Task: estimate the r2SCAN result for GdPdSb (P6₃mc, no. 186).
Answer: ρλ along the worst axis 160 ×10⁻¹⁶ Ω m²

Task: estimate the r2SCAN result for TiIrAl (P63/mmc).
Answer: ρλ along the worst axis 13.0 ×10⁻¹⁶ Ω m² and transport spin polarisation 15 %